bare Mo(110) versus amorphous SiO2 with 4.1 OH per nm², initial uptake of bis(ethylbenzene)molybdenum after the inhibitor aniline (100 Pa; a full layer wherever it stays), precursor at 10 Pa | transition-state theory on rev-vdW-DF2//r2SCAN+rVV10 (no better than guessing on published processes) (remark: this method missed its lab check on sticking probabilities; first steps on ideal surfaces, not a film's selectivity; one patch of a glass that a learned potential made; the limits are for a further step that takes 1 s or no time; the slab has a lower form; this approach missed its lab check on selectivity; uptake on Mo(110) is rough; uptake on SiO2 is rough) | log10 uptake-rate ratio, Mo(110) over SiO2, at 150 °C (lower bound) -20.4 | log10 uptake-rate ratio, Mo(110) over SiO2, at 250 °C (lower bound) -16.6 | log10 uptake-rate ratio, Mo(110) over SiO2, at 350 °C (lower bound) -14.0 | upper bound for the uptake rate on Mo(110) relative to that on SiO2, as log10, at 150 °C -18.1 | upper bound for the uptake rate on Mo(110) relative to that on SiO2, as log10, at 250 °C -12.1 | upper bound for the uptake rate on Mo(110) relative to that on SiO2, as log10, at 350 °C -7.9